First-principles data

Calculations on heavily tin-doped InAs (F-43m, 1.1×10²¹ dopant atoms/cm³ on 6.25% of the indium sites) (periodic impurity array (q = 0), undoped r2SCAN+rVV10 latt. params., w/o SOC) with TASK on r²SCAN geometries (remark: not checked against measurements) yield a ΔE_VBM (doped minus undoped, host cores aligned) of -0.068 eV, a remaining spectral weight at the top of the valence band of 99 %, a Sn-projected weight of the valence-band edge of 1.0 %, a doping-induced conduction band edge shift (aligned at the host cores) of -0.202 eV, a Bloch spectral weight of the CB edge of 95 % and a Sn-projected weight of the conduction-band edge of 5.4 %.
With HSE06 on r²SCAN geometries, we obtain for 4H-SiC:P (P63mc, [P] = 1.3×10²¹ cm⁻³, 2.78% of Si sites) (r2SCAN cell dimensions of the dopant-free crystal, periodic neutral dopants, k site 4-fold coordinated by C, local point group 3m, spin-orbit effects excluded) (remark: not checked against measurements; another form is close in energy, and other methods may prefer it) a ΔE_VBM (doped minus undoped, host cores aligned) of -0.039 eV, a remaining spectral weight at the top of the valence band of 98 %, a P-projected weight of the valence-band edge of 0.6 %, a doping-induced conduction band edge shift (aligned at the host cores) of -0.080 eV, a Bloch spectral weight of the CB edge of 99 % and a P-projected weight of the conduction-band edge of 4.6 %.
Calculations on 4H-SiC:Bi (P63mc, [Bi] = 1.0×10²¹ cm⁻³, 2.08% of Si sites) (r2SCAN cell dimensions of the dopant-free crystal, periodic neutral dopants, k site 4-fold coordinated by C, local point group 3m, spin-orbit effects excluded) with TASK on r²SCAN geometries (remark: not checked against measurements; another form is close in energy, and other methods may prefer it) yield a ΔE_VBM (doped minus undoped, host cores aligned) of -0.019 eV, a remaining spectral weight at the top of the valence band of 96 %, a Bi-projected weight of the valence-band edge of 0.8 %, an Ev(minority spin) − Ev(majority spin) of 0.007 eV, a doping-induced conduction band edge shift (aligned at the host cores) of -0.098 eV and a Bloch spectral weight of the CB edge of 95 %.
Calculations on the P-4m2 phase of Si3Ge with indium substituted for 2.08% of its germanium atoms (2.5×10²⁰ dopants per cm³) (ordered alloy, neutral dopants in a periodic supercell, undoped r2SCAN lattice parameters, without SOC) with DFT-r2SCAN (remark: not checked against measurements) yield a ΔE_VBM (doped minus undoped, host cores aligned) of 0.098 eV, a remaining spectral weight at the top of the valence band of 80 %, an In-projected weight of the valence-band edge of 5.3 %, a doping-induced conduction band edge shift (aligned at the host cores) of 0.022 eV, a Bloch spectral weight of the CB edge of 99 % and an In-projected weight of the conduction-band edge of 1.0 %.
With TASK on r²SCAN geometries, we obtain for In2O3 (Ia-3) at a substitutional Tl doping level of 1.9×10²¹/cm³ (6.25% of In positions) (r2SCAN cell dimensions of the dopant-free crystal, periodic neutral dopants on 6-coordinate sites with O ligands, local point group 2, spin-orbit effects excluded) (remark: not checked against measurements; another form is close in energy, and other methods may prefer it) a ΔE_VBM (doped minus undoped, host cores aligned) of 0.014 eV, a remaining spectral weight at the top of the valence band of 98 %, a Tl-projected weight of the valence-band edge of 1.3 %, a doping-induced conduction band edge shift (aligned at the host cores) of -0.226 eV, a Bloch spectral weight of the CB edge of 95 % and a Tl-projected weight of the conduction-band edge of 12 %.
With HSE06 on r²SCAN geometries, we obtain for Se-doped GaAs (F-43m, 8.1×10²⁰ cm⁻³, 3.7% of As sites substituted) (periodic dopants in the neutral charge state, lattice vectors of the r2SCAN-relaxed undoped host, spin-orbit effects omitted) (remark: not checked against measurements) a ΔE_VBM (doped minus undoped, host cores aligned) of -0.084 eV, a remaining spectral weight at the top of the valence band of 98 %, a Se-projected weight of the valence-band edge of 1.6 %, a doping-induced conduction band edge shift (aligned at the host cores) of -0.199 eV, a Bloch spectral weight of the CB edge of 86 % and a Se-projected weight of the conduction-band edge of 4.5 %.
With DFT-r2SCAN, we obtain for heavily germanium-doped InP (F-43m, 1.2×10²¹ dopant atoms/cm³ on 6.25% of the phosphorus sites) (periodic impurity array (q = 0), undoped r2SCAN+rVV10 latt. params., w/o SOC) (remark: not checked against measurements) a ΔE_VBM (doped minus undoped, host cores aligned) of 0.271 eV, a remaining spectral weight at the top of the valence band of 84 %, a Ge-projected weight of the valence-band edge of 13 %, a doping-induced conduction band edge shift (aligned at the host cores) of 0.134 eV, a Bloch spectral weight of the CB edge of 97 % and a Ge-projected weight of the conduction-band edge of 2.3 %.
Calculations on 4H-SiC (P63mc) with Al on 6.25% of the C sites (3.0×10²¹ cm⁻³) (periodic array of neutral dopants, site beside 4 Si (hexagonal), at the undoped r2SCAN lattice, site symmetry 3m, no spin-orbit coupling) with HSE06 on r²SCAN geometries (remark: not checked against measurements; another form is close in energy, and other methods may prefer it) yield a ΔE_VBM (doped minus undoped, host cores aligned) of -0.287 eV, a remaining spectral weight at the top of the valence band of 69 %, an Al-projected weight of the valence-band edge of 0.3 % and an Ev(minority spin) − Ev(majority spin) of 0.014 eV.
Calculations on O-doped InP (F-43m, 3.1×10²⁰ cm⁻³, 1.56% of P sites substituted) (periodic impurity array (q = 0), undoped r2SCAN+rVV10 latt. params., w/o SOC) with LAK on r²SCAN geometries (remark: not checked against measurements) yield a ΔE_VBM (doped minus undoped, host cores aligned) of -0.024 eV, a remaining spectral weight at the top of the valence band of 96 % and an O-projected weight of the valence-band edge of 0.3 %.
With TASK on r²SCAN geometries, we obtain for 4H-SiC:As (P63mc, [As] = 1.3×10²¹ cm⁻³, 2.78% of C sites) (ordered neutral h-site dopants, 4 Si neighbors, undoped-host lattice (r2SCAN), site sym. 3m, w/o SOC) (remark: not checked against measurements; another form is close in energy, and other methods may prefer it) a ΔE_VBM (doped minus undoped, host cores aligned) of 0.100 eV, a remaining spectral weight at the top of the valence band of 85 %, an As-projected weight of the valence-band edge of 10 %, a doping-induced conduction band edge shift (aligned at the host cores) of -0.170 eV, a Bloch spectral weight of the CB edge of 96 % and an As-projected weight of the conduction-band edge of 2.6 %.
Calculations on S-doped InAs (F-43m, 2.8×10²⁰ cm⁻³, 1.56% of As sites substituted) (periodic impurity array (q = 0), undoped r2SCAN+rVV10 latt. params., w/o SOC) with LAK on r²SCAN geometries (remark: not checked against measurements) yield a ΔE_VBM (doped minus undoped, host cores aligned) of -0.030 eV, a remaining spectral weight at the top of the valence band of 98 %, a S-projected weight of the valence-band edge of 0.4 %, a doping-induced conduction band edge shift (aligned at the host cores) of -0.062 eV, a Bloch spectral weight of the CB edge of 98 % and a S-projected weight of the conduction-band edge of 0.9 %.
Calculations on 3C-SiC (F-43m) with Bi on 1.56% of the Si sites (7.6×10²⁰ cm⁻³) (periodic array of neutral dopants, at the undoped r2SCAN lattice, no spin-orbit coupling) with DFT-r2SCAN (remark: not checked against measurements) yield a ΔE_VBM (doped minus undoped, host cores aligned) of -0.031 eV, a remaining spectral weight at the top of the valence band of 98 %, a Bi-projected weight of the valence-band edge of 0.6 %, a doping-induced conduction band edge shift (aligned at the host cores) of -0.021 eV, a Bloch spectral weight of the CB edge of 98 % and a Bi-projected weight of the conduction-band edge of 2.8 %.
With LAK on r²SCAN geometries, we obtain for β-Ga2O3 (space group C2/m) doped with 6.3×10²⁰ cm⁻³ Sb substituting for 1.67% of the Ga (periodic neutral impurity centers of C1h symmetry, 6 O in the first coordination shell, pristine r2SCAN lattice vectors, non-SOC calculation) (remark: not checked against measurements; another form is close in energy, and other methods may prefer it) a ΔE_VBM (doped minus undoped, host cores aligned) of -0.013 eV, a remaining spectral weight at the top of the valence band of 98 % and a Sb-projected weight of the valence-band edge of 0.1 %.
Calculations on hexagonal GaN (P63mc) with Ge substituting for 2.78% of the N atoms (1.2×10²¹ cm⁻³) (periodic dopants in the neutral charge state, lattice vectors of the r2SCAN-relaxed undoped host, spin-orbit effects omitted) with HSE06 on r²SCAN geometries (remark: not checked against measurements) yield a ΔE_VBM (doped minus undoped, host cores aligned) of -0.125 eV, a remaining spectral weight at the top of the valence band of 77 %, a Ge-projected weight of the valence-band edge of 0.9 %, an Ev(minority spin) − Ev(majority spin) of 0.019 eV, a doping-induced conduction band edge shift (aligned at the host cores) of 0.093 eV and a Bloch spectral weight of the CB edge of 93 %.
Calculations on InGaZnO4 (R3m) with Ta on 25% of the In sites (3.1×10²¹ cm⁻³) (crystal with Ga and Zn in separate layers, periodic array of neutral dopants, at the undoped r2SCAN lattice, no spin-orbit coupling) with DFT-r2SCAN (remark: not checked against measurements; its carriers are neither clearly free nor bound) yield a ΔE_VBM (doped minus undoped, host cores aligned) of 0.043 eV, a remaining spectral weight at the top of the valence band of 97 %, a Ta-projected weight of the valence-band edge of 0.1 %, an Ev(minority spin) − Ev(majority spin) of 0.001 eV, a doping-induced conduction band edge shift (aligned at the host cores) of 0.047 eV and a Bloch spectral weight of the CB edge of 93 %.
Calculations on diamond-structure Ge (Fd-3m) in which Bi replaces 0.463% of the atoms (N_Bi = 2.0×10²⁰ cm⁻³) (neutral dopants in a periodic supercell, undoped r2SCAN lattice parameters, without SOC, CBM taken at L) with DFT-r2SCAN (remark: not checked against measurements) yield a ΔE_VBM (doped minus undoped, host cores aligned) of -0.014 eV, a remaining spectral weight at the top of the valence band of 100 %, a Bi-projected weight of the valence-band edge of 0.6 %, a doping-induced conduction band edge shift (aligned at the host cores) of -0.030 eV, a Bloch spectral weight of the CB edge of 98 % and a Bi-projected weight of the conduction-band edge of 1.1 %.
Calculations on Si-doped GaAs (F-43m, 6.9×10²⁰ cm⁻³, 3.12% of Ga sites substituted) (periodic dopants in the neutral charge state, lattice vectors of the r2SCAN-relaxed undoped host, spin-orbit effects omitted) with LAK on r²SCAN geometries (remark: not checked against measurements) yield a ΔE_VBM (doped minus undoped, host cores aligned) of -0.056 eV, a remaining spectral weight at the top of the valence band of 99 %, a Si-projected weight of the valence-band edge of 0.4 %, a doping-induced conduction band edge shift (aligned at the host cores) of -0.138 eV, a Bloch spectral weight of the CB edge of 79 % and a Si-projected weight of the conduction-band edge of 5.4 %.
Calculations on InGaZnO4 (R3m) containing 1.4×10²¹ cm⁻³ of Sn_In defects (11.1% of In sites) (gallium and zinc occupying different crystal layers, neutral dopant superlattice, r2SCAN cell parameters of the undoped host, SOC excluded) with DFT-r2SCAN (remark: not checked against measurements) yield a ΔE_VBM (doped minus undoped, host cores aligned) of 0.014 eV, a remaining spectral weight at the top of the valence band of 99 %, a Sn-projected weight of the valence-band edge of 0.0 %, a doping-induced conduction band edge shift (aligned at the host cores) of -0.129 eV, a Bloch spectral weight of the CB edge of 98 % and a Sn-projected weight of the conduction-band edge of 3.9 %.
With HSE06 on r²SCAN geometries, we obtain for 4H-SiC (P63mc) doped with 7.6×10²⁰ cm⁻³ Sn (1.56% of the Si sublattice) (ordered neutral h-site dopants, 4 C neighbors, undoped-host lattice (r2SCAN), site sym. 3m, w/o SOC) (remark: not checked against measurements; another form is close in energy, and other methods may prefer it) a ΔE_VBM (doped minus undoped, host cores aligned) of 0.008 eV, a remaining spectral weight at the top of the valence band of 96 %, a Sn-projected weight of the valence-band edge of 1.5 %, a doping-induced conduction band edge shift (aligned at the host cores) of 0.004 eV, a Bloch spectral weight of the CB edge of 96 % and a Sn-projected weight of the conduction-band edge of 1.4 %.
With TASK on r²SCAN+rVV10 geometries, we obtain for substitutionally doped 2H-WS2 (P63/mmc, V on W, site fraction 12.5%, N_V = 2.3×10²¹ cm⁻³) (layered bulk, neutral dopants in a periodic supercell, undoped r2SCAN+rVV10 lattice parameters, without SOC) (remark: not checked against measurements) a ΔE_VBM (doped minus undoped, host cores aligned) of 0.262 eV, a remaining spectral weight at the top of the valence band of 89 %, a V-projected weight of the valence-band edge of 26 %, an Ev(minority spin) − Ev(majority spin) of 0.090 eV, a doping-induced conduction band edge shift (aligned at the host cores) of 0.086 eV and a Bloch spectral weight of the CB edge of 95 %.
Calculations on Sn-doped In2O3 (Ia-3, 4.8×10²⁰ cm⁻³, 1.56% of In sites substituted) (r2SCAN cell dimensions of the dopant-free crystal, periodic neutral dopants on 6-coordinate sites with O ligands, local point group -3, spin-orbit effects excluded) with LAK on r²SCAN geometries (remark: not checked against measurements; another form is close in energy, and other methods may prefer it) yield a ΔE_VBM (doped minus undoped, host cores aligned) of -0.015 eV, a remaining spectral weight at the top of the valence band of 96 %, a Sn-projected weight of the valence-band edge of 0.0 %, a doping-induced conduction band edge shift (aligned at the host cores) of -0.043 eV, a Bloch spectral weight of the CB edge of 99 % and a Sn-projected weight of the conduction-band edge of 1.3 %.
With LAK on r²SCAN geometries, we obtain for the monoclinic β polymorph of Ga2O3 (C2/m) with Ga-site La doping (site fraction 8.33%, dopant density 3.2×10²¹/cm³) (dopants: neutral and periodic, site neighbors: 6 O, lattice: undoped r2SCAN, SOC: off) (remark: not checked against measurements) a ΔE_VBM (doped minus undoped, host cores aligned) of -0.066 eV, a remaining spectral weight at the top of the valence band of 68 %, a La-projected weight of the valence-band edge of 1.4 %, a doping-induced conduction band edge shift (aligned at the host cores) of 0.330 eV, a Bloch spectral weight of the CB edge of 81 % and a La-projected weight of the conduction-band edge of 1.0 %.
With HSE06 on r²SCAN geometries, we obtain for SiGe (F-43m) with P on 3.12% of the Ge sites (7.3×10²⁰ cm⁻³) (ordered alloy, periodic array of neutral dopants, at the undoped r2SCAN lattice, no spin-orbit coupling) (remark: not checked against measurements) a ΔE_VBM (doped minus undoped, host cores aligned) of -0.058 eV, a remaining spectral weight at the top of the valence band of 98 %, a P-projected weight of the valence-band edge of 1.2 %, a doping-induced conduction band edge shift (aligned at the host cores) of -0.076 eV, a Bloch spectral weight of the CB edge of 97 % and a P-projected weight of the conduction-band edge of 3.8 %.
With TASK on r²SCAN geometries, we obtain for crystalline silicon (Fd-3m) doped to 1.5×10²¹ cm⁻³ with substitutional bismuth (3.12 atomic percent) (periodic dopants in the neutral charge state, lattice vectors of the r2SCAN-relaxed undoped host, spin-orbit effects omitted) (remark: not checked against measurements) a ΔE_VBM (doped minus undoped, host cores aligned) of -0.047 eV, a remaining spectral weight at the top of the valence band of 97 %, a Bi-projected weight of the valence-band edge of 6.8 %, a doping-induced conduction band edge shift (aligned at the host cores) of -0.217 eV, a Bloch spectral weight of the CB edge of 78 % and a Bi-projected weight of the conduction-band edge of 12 %.